First-principles data

[r²SCAN] LaZr₃ in Cmmm: calculated band gap = 0.0 eV
[PBEsol0] NaSrTeI in R3m: calculated band gap = 3.9 eV
[HSE] KLiCdSe₂ in I4̄m2, cell parameters taken from KLiMgSe₂: calculated band gap = 2.4 eV
[HISS] KH3N3C3O3Cl in R3m: calculated band gap = 7.0 eV
[HSE] Ba3Y in Cmmm: calculated band gap = 0.0 eV
[r2SCAN-L] HfNb₂TaC₄ in Pmmm, cell parameters taken from TiNb₂TaC₄: calculated band gap = 0.0 eV
[HSE] CaCdZnS₃ in Cm: calculated band gap = 3.0 eV
[HSEsol] Fe₂Pd₃Ag in P4/mmm: calculated band gap = 0.0 eV
[MS-PBEl] rutile TiO₂ in P4₂/mnm: calculated band gap = 2.2 eV; vs experiment: band gap = 3.0 eV (rutile, bulk)
[DFT-LDA] Ir₃CuAl₄ in P4/mmm, cell parameters taken from Co₃CuAl₄: calculated band gap = 0.0 eV
[rVV10] BiSbTe2Br2 in Pm: calculated band gap = 0.9 eV
[GGA-PBEsol] Zr₃SSeTe₄ in P3m1, -2% (0001) biaxial strain: calculated band gap = 0.0 eV